Sr(OH)Cl·4H2O (P-1) by r2SCAN+rVV10 => volume 9.7 Å³/atom
HfV4In (F-43m) by DFT (r2SCAN) => net moment 0.00 μB/atom